formula, symmetry, method, result
HfZr2Ga2, P4/mbm, r2SCAN meta-GGA, magnitude of the Hf spin magnetic moment with spin-orbit coupling 0.26 μB; total spin moment (SOC included) 1.05 μB per formula unit
Pd6Au5Te, Immm, r2SCAN meta-GGA, Pd 4d orbital occupancy per atom 9.4; occupied Pd 4d band centre relative to EF -2.62 eV; Au 5d orbital occupancy per atom 9.8; occupied Au 5d band centre relative to EF -4.01 eV; Te 5s orbital occupancy per atom 1.7; occupied Te 5s band centre relative to EF -12.87 eV